Simulation summary

Crystal	Method	W-I distance (new bond, first product) [angstrom]	Mayer's bond order for the new tungsten-iodine bond in the first-listed product	Hirshfeld atomic charge of tungsten in product 1 [e]	Newly formed H–F bond distance in product 2 [angstrom]	Mayer bond order (MBO) of the newly formed H–F bond in the second product
the gas-phase protolysis WF6 + HI → WF5I + HF	ωB97X-D3(BJ)	2.60	1.25	0.85	0.93	0.97